Computed values

formula, system, theory, remark, total EI cross section (200 eV) [Å²], total EI cross section (500 eV) [Å²], total EI cross section (1000 eV) [Å²]
gaseous MoF4Cl2, name: dichlorotetrafluoromolybdenum, binary-encounter-Bethe (BEB) theory on G0W0 levels//ωB97X-D3(BJ), not checked against measurements, 12.9, 8.09, 5.05
gaseous IrF4, name: iridium tetrafluoride, binary-encounter-Bethe (BEB) theory on G0W0 levels//ωB97X-D3(BJ), not checked against measurements, 8.72, 5.76, 3.67
gaseous CrBr, name: chromium monobromide, binary-encounter-Bethe (BEB) theory on Hartree-Fock orbitals with an ωB97M-V threshold, not checked against measurements, 6.47, 3.86, 2.37
gaseous GeHF2Cl, name: chlorodifluorogermane, binary-encounter-Bethe (BEB) theory on G0W0 levels//ωB97X-D3(BJ), not checked against measurements, 7.01, 4.32, 2.67
gaseous CrI, name: chromium monoiodide, binary-encounter-Bethe (BEB) theory on Hartree-Fock orbitals with an ωB97M-V threshold, not checked against measurements; its ionization threshold is unsure, 7.21, 4.20, 2.55
gaseous CHF2CHF2, "name: 1,1,2,2-tetrafluoroethane", binary-encounter-Bethe (BEB) theory on G0W0 levels//ωB97X-D3(BJ), not checked against measurements, 7.74, 5.11, 3.26